Formula	Method	Remark	Interface separation energy [J m-2]
Ta2AlC(0001) [P63/mmc] grown on Li3Sb(110) [Fm-3m], lattice match 3	r2SCAN+rVV10	this method failed a lab check: work of separation	2.30